Task: estimate the HISS result for Cl on O's site in amorphous In-Ga-Zn oxide (In:Ga:Zn = 2:1:2) (at an O site originally bonded to Ga at 1.82 Å, In at 2.17 Å, In at 2.27 Å, In at 2.31 Å) (remark: a learned potential made the glass; not checked against measurements; one site in one model; one of its charges may have a lower form).
Answer: E_c − ε(+/−) -0.92 eV

Q: What does HISS give for F on O's site in amorphous Ga-Zn oxide (Ga:Zn = 2:1) (at an O site originally bonded to Ga at 1.84 Å, Ga at 1.88 Å, Zn at 1.96 Å) (remark: a learned potential made the glass; not checked against measurements; one site in one model; one of its charges may have a lower form; includes a lasting rearrangement of the glass)?
A: The E_c − ε(+/−) is -0.27 eV.

Task: estimate the hybrid DFT (HSE06) result for Cl_O in low-density a-InGaZnO4 (5.53 g/cm³) (O site, defect-free cell: d(O–Ga) = 1.86 Å, d(O–Zn) = 1.94 Å, d(O–In) = 2.32, 2.40 Å) (remark: a learned potential made the glass; not checked against measurements; one site in one model; one of its charges may have a lower form; the ion has left its site, so it's more like an interstitial near a neutral vacancy; includes a lasting rearrangement of the glass; a lower form of another sort isn't counted).
Answer: E_c − ε(+/−) -0.25 eV

Q: What does HSE06 (relaxed in HSE06) give for the Cl_O defect in a-Ga-Zn-O (Ga/Zn = 5/1) (on a threefold-coordinated O site with Ga (1.81, 1.92 Å) and Zn (2.02 Å) neighbors in the pristine host) (remark: a learned potential made the glass; not checked against measurements; one site in one model; the ion has left its site, so it's more like an interstitial near a neutral vacancy; includes a lasting rearrangement of the glass)?
A: The E_c − ε(+/−) is -0.18 eV.

Q: What does DD-PBE0 give for H at an interstitial site in amorphous In-W oxide (In:W = 5:1 at. ratio) (model 6 (165 atoms/cell)) (remark: a learned potential made the glass; not checked against measurements)?
A: The thermodynamic transition level (+1/-1) below E_C (most favorable site per charge state, only hydride configurations at q = -1) is -0.38 eV and the trap depth below E_C of the (+1/-1) level, with the energetically preferred site taken for each charge is -0.06 eV.

Q: What does DD-RSH-CAM give for the point defect I_S in molybdenite (molybdenum disulphide) in P63/mmc (remark: this method missed its lab check)?
A: The E_c − ε(+/0) is 0.47 eV.

Q: What does hybrid DFT (HSE06) give for O at an interstitial site in amorphous In-Ga oxide (In:Ga = 1:1 at. ratio) (where, in charge state 0, a peroxide bond joins an O lying 1.94 Å from Ga and 2.27 Å from In to an O lying 1.89 and 2.07 Å from two Ga atoms) (remark: a learned potential made the glass; not checked against measurements, and a related check on crystals missed; the RPA puts such levels lower in energy; one site in one model)?
A: The E_c − ε(0/2−) is 0.62 eV.

Q: What does hybrid DFT (HSE06) give for an adatom of Zr on free-standing monolayer h-BN (remark: the electrons may not be bound; the conduction band edge is a weakly bound state; such values missed their lab check)?
A: The E_c − ε(0/−) is 0.15 eV.

Q: What does hybrid DFT (HSE06) give for O-vacancy defect in a-In-Ga-Zn-O of metal composition In:Ga:Zn = 1:2:1 (atomic) (average over 8 sites, each O site surrounded by 1 In + 2 Ga) (remark: a learned potential made the glass; not checked against measurements; the RPA puts such levels lower in energy)?
A: The E_C − ε(+2/0) after any downhill hop in each charge state is -0.26 eV.

Q: What does DFT (r2SCAN) give for H at an interstitial site in amorphous In-Sn oxide (In:Sn = 5:1 at. ratio) (model 4 (155 atoms/cell)) (remark: a learned potential made the glass; not checked against measurements; the RPA puts such levels lower in energy; the trap may ionise in a larger cell)?
A: The trap depth below E_C of the (+1/-1) level, with the energetically preferred site taken for each charge is -0.98 eV.

Task: estimate the HSE06 (relaxed in HSE06) result for hydrogen interstitial defect in amorphous In-Si-Zn oxide of metal composition In:Si:Zn = 3:1:2 (mean value over the sites) (remark: a learned potential made the glass; not checked against measurements; the RPA puts such levels lower in energy).
Answer: (+1/-1) transition level below the conduction band minimum (only hydride configurations counted for charge -1) -0.77 eV

Task: estimate the HSE06 (relaxed in HSE06) result for oxygen interstitial defect in amorphous In-Ga-Zn oxide of metal composition In:Ga:Zn = 1:3:6 (where at net charge 0 the defect is a peroxide dumbbell, its two O ends bound to Zn at 1.92/1.95/2.24 Å and 1.98/2.10 Å respectively) (remark: a learned potential made the glass; not checked against measurements, and a related check on crystals missed; the RPA puts such levels lower in energy; one site in one model; includes a lasting rearrangement of the glass).
Answer: E_c − ε(0/2−) 1.45 eV

Task: estimate the DD-RSH-CAM result for the point defect Sc_Ta in orthorhombic SBT in Cmc21 (remark: less sure for a partly filled d or f shell).
Answer: E_c − ε(2+/+) 3.33 eV and E_c − ε(+/2−) 2.96 eV

Task: estimate the hybrid DFT (HSE06) result for the point defect Cr_i in rhombohedral LN in R3c (remark: a lower state may be missing; less sure for a partly filled d or f shell; the host's gap is unsure; the guest may have taken a host atom's site; this method missed its lab check).
Answer: E_c − ε(3+/2+) 0.79 eV

Task: estimate the hybrid DFT (HSE06) result for the point defect Zn_Ti in rhombohedral BTO (remark: a charge may not be stable; the host's gap is unsure).
Answer: E_c − ε(2+/+) 3.90 eV